r2SCAN meta-GGA predicts that La₃Cu₂In₇ in Cmmm has a B_0 of 65 GPa.
r2SCAN meta-GGA gives TlSO₃F in Pnma a first-neighbor distance r(S–O) of 1.44 angstrom, a first-neighbor distance r(S–F) of 1.61 angstrom and a first-neighbor distance r(Tl–O) of 2.93 angstrom.
r2SCAN meta-GGA predicts that ZrNi₂Rh in P4/mmm has an electric field gradient V_zz at Zr of 0.90 ×10²¹ V/m², an EFG asymmetry parameter η at the Zr site of 0.00, an unsigned quadrupole coupling constant (QCC) of Zr of 3.84 MHz, a position of the highest-frequency peak in the zirconium NQR spectrum of 1.15 MHz, an electric field gradient V_zz at Ni of 2.25 ×10²¹ V/m² and an EFG asymmetry parameter η at the Ni site of 0.36.
r2SCAN meta-GGA predicts that SrScPuO₆ in P3̄1c has an n-type DOS effective mass of 13 m₀, a N_c at room temperature of 1.2e+21 cm⁻³, a splitting between the lowest CB and the next like-spin CB of 0.00 eV, an energy of the opposite-spin conduction band minimum above the CBM of 0.15 eV, a hole effective mass of 3.9 m₀ and an effective hole mass for density of states calculations of 2.5 m₀.
r²SCAN+rVV10 gives Ca₆YSe₈ in Fm3̄m an average Ca Bader charge of 1.50 e, an average Y Bader charge of 1.93 e and an average Se Bader charge of -1.36 e.
r2SCAN meta-GGA predicts that Zr4WZn3 in P4/mmm has an unscreened Drude plasma energy of 3.37 eV, a lowest principal unscreened plasma frequency of 2.44 eV, a lowest volume plasmon energy E_p of 15.60 eV, an α_s (opaque sample) of 45 %, a visible light transmission (VLT) through a 10 nm film of 22 % and a width of the hyperbolic region of 0.00 eV.
r²SCAN+U+rVV10 gives TlBiMnCl₆ in P3̄1c an energy separation to the next valence band of the same spin of 0.00 eV.
r2SCAN meta-GGA predicts that Sr2Pt2GaSn3 in Cm has an average volume per atom of 24 Å³/atom.
r2SCAN meta-GGA predicts that Ag₂TeO₃ in P2₁/c has a computed V(∂E_g^dir/∂V) of 1.61 eV and an inverse volume compressibility of 36.9 GPa.
r2SCAN meta-GGA gives Sr₂Au₃Zn₄Ga in P4̄m2 (remark: metallic, and in good metals electrons carry most of the heat) a B/G ratio of 4.41, a longitudinal sound velocity v_L of 3.23 km s⁻¹, a transverse sound velocity of 1.35 km s⁻¹, an average sound velocity of 1.52 km s⁻¹, a T_D of 164 K and a κ_L,min of 0.43 W/mK.
r2SCAN meta-GGA gives Sc₄Rh₃Al in P4/mmm an average volume per atom of 17 Å³/atom.
r²SCAN shifted to the HSE06 gap gives GdBiO3 in Cm a refractive index along the a axis at 589 nm of 2.12, a refractive index n for 589 nm light polarised normal to (001) of 2.16 and an index of refraction for b-polarized light (589 nm) of 2.17.
r2SCAN meta-GGA gives Ca₂Cu₄AsP₃ in P4̄m2 a small-sphere absorption in water over the 400–700 nm range of 16 μm²/μm³ and a small-sphere absorption in water over the 700–1350 nm range of 6.7 μm²/μm³.
r2SCAN meta-GGA gives Co₁₂Ge₄C in P4/mmm a site-resolved magnetic moment (C) of -0.05 μ_B.
r2SCAN meta-GGA gives Y₄N₂Te₂Se in C2/m (remark: elastically unstable) a 44 component of the elastic stiffness tensor in Voigt notation of -9.4 GPa, a 55 component of the elastic stiffness tensor in Voigt notation of 17.3 GPa, a 66 component of the elastic stiffness tensor in Voigt notation of 48.2 GPa, a 15 component of the elastic stiffness tensor in Voigt notation of -16.4 GPa, a 25 component of the elastic stiffness tensor in Voigt notation of -16.4 GPa and a 35 component of the elastic stiffness tensor in Voigt notation of -4.2 GPa.
r²SCAN shifted to the HSE06 gap predicts that BiAlO3 in Pcca has a direct-transition absorption onset at α = 1 × 10⁴ cm⁻¹ of 4.19 eV, a computed absorption onset relative to the band gap of 0.69 eV, a direct-transition absorption onset at α = 10 × 10⁴ cm⁻¹ of 4.93 eV, a linear absorption coefficient (direct transitions, 589 nm) of 0.00 per μm and a limiting efficiency of a 0.5-micrometre-thick solar cell based on the direct absorption spectrum of 0.0 %.
r²SCAN+rVV10 predicts that C₁₈H₁₆N₄O₂S in P1 has a mean C Bader volume of 9.3 Å3, a mean H Bader volume of 5.7 Å3, a mean O Bader volume of 17.9 Å3, a mean N Bader volume of 14.7 Å3 and a mean S Bader volume of 24.9 Å3.
r2SCAN meta-GGA gives Y₂Ge₃ in P4/mbm a volumetric mass density of 6.01 g/cm^3.
r²SCAN+U+rVV10 predicts that TiBr₂F in Immm has a 11 component of the elastic stiffness tensor in Voigt notation of 70.2 GPa, a 12 component of the elastic stiffness tensor in Voigt notation of 8.6 GPa, a 13 component of the elastic stiffness tensor in Voigt notation of 14.6 GPa, a 22 component of the elastic stiffness tensor in Voigt notation of 207 GPa, a 23 component of the elastic stiffness tensor in Voigt notation of 6.5 GPa and a 33 component of the elastic stiffness tensor in Voigt notation of 23.9 GPa.
r²SCAN+rVV10 gives NiBi₃Te in P2₁/m an electric field gradient V_zz at Ni of 1.35 ×10²¹ V/m², an EFG asymmetry parameter η at the Ni site of 0.03, an unsigned quadrupole coupling constant (QCC) of Ni of 5.29 MHz, a position of the highest-frequency peak in the nickel NQR spectrum of 2.65 MHz, an electric field gradient V_zz at Te of -35.4 ×10²¹ V/m² and an EFG asymmetry parameter η at the Te site of 0.85.
r²SCAN+rVV10 gives C₁₃H₁₅NO₃ in P1̄ a rigidity modulus of 6.1 GPa, a Young's modulus E of 16.0 GPa, a Poisson's ratio ν of 0.30, a volumetric mass density of 1.41 g/cm^3, an inverse volume compressibility of 11.8 GPa and a universal elastic anisotropy index of 4.2.
r2SCAN meta-GGA gives Zr3CuZn2 in P4/mmm an imaginary dielectric function ε_2 (interband only) at 0.5 eV of 45, an imaginary dielectric function ε_2 (interband only) at 0.75 eV of 36, an imaginary dielectric function ε_2 (interband only) at 1 eV of 33, an imaginary dielectric function ε_2 (interband only) at 1.25 eV of 27, an imaginary dielectric function ε_2 (interband only) at 1.5 eV of 24 and an imaginary dielectric function ε_2 (interband only) at 2 eV of 23.
r²SCAN+rVV10 predicts that Rb2LiPCl6 in Fm-3m has an E_form of -1.6 eV atom⁻¹.
r2SCAN meta-GGA gives ZrCo4Sn6 in I-42m an electron occupation of the 4d subshell per zirconium atom of 3.0, a zirconium 4d band centre (filled states only, Fermi level at zero) of -2.48 eV, an electron occupation of the 3d subshell per cobalt atom of 8.1, a cobalt 3d band centre (filled states only, Fermi level at zero) of -1.87 eV, an electron occupation of the 5s subshell per tin atom of 1.4 and a tin 5s band centre (filled states only, Fermi level at zero) of -8.03 eV.